{"formula": "triclinic LiO8", "sg": "#2", "case": "sodium substituting for lithium (NaLi), 1 out of 4", "xc": "r²SCAN+D3(BJ)", "energy of substitution [eV]": 0.26}
{"formula": "tetragonal AcZn2PN4", "sg": "#121", "case": "carbon substituting for nitrogen (CN), 1 out of 16", "xc": "MACE-MPA-0 (machine-learned potential)", "energy of substitution [eV]": 2.64}
{"formula": "tetragonal RuIr", "sg": "#141", "case": "nickel substituting for iridium (NiIr), 1 out of 16", "xc": "PET-OMat-S (machine-learned potential)", "energy of substitution [eV]": 0.45}
{"formula": "monoclinic RbZnInAs2", "sg": "#12", "case": "copper substituting for zinc (CuZn), 1 out of 6", "xc": "DFT-PBEsol", "remark": "doubtful", "energy of substitution [eV]": 0.59}